Computed values

formula  system  theory  remark  result
substrate-free Hf0.5Zr0.5O2 film with a thickness of 7 cation layers, cut parallel to the (101) plane of the polar Pca21 crystal  adsorbate-free, polar along c, Hf and Zr ordered in alternate layers  r2SCAN+rVV10  not checked against measurements; includes the effect of the field from its faces' net charge  surface excess energy per unit area relative to the parent crystal, averaged over both sides 2.183 J/m2; energy above the bulk monoclinic (P21/c) polymorph 755.2 meV per cation
slab model of the antipolar orthorhombic Pbca HfO2 (201) surface (free-standing, 3 cation layers)  orientation given in the axes of a 10.0 × 5.2 × 5.0 Å cell, both faces clean  r2SCAN+rVV10  not checked against measurements; the film left that phase as it relaxed, and what it became depends on the search  surface excess energy per unit area relative to the parent crystal, averaged over both sides 1.790 J/m2; energy above the bulk monoclinic (P21/c) polymorph 1401.3 meV per cation; abs. face-to-face vacuum-level offset 0.00 eV
a free-standing (001) film of 6 cation layers cut from polar orthorhombic (Pca21) ZrO2  polar axis c, 1×2 cell, with 3 × (F⁻ added on the positive face and O replaced by F on the negative face) per 53 Å² cell  r2SCAN+rVV10  not checked against measurements; includes the effect of the field from its faces' net charge  excess energy normalised to surface area, averaged over both sides, taking the crystal and free HF and H2O at 0 K as zero 0.609 J/m2; formation energy relative to bulk monoclinic P21/c and gas-phase HF and H2O at 0 K 203.8 meV per cation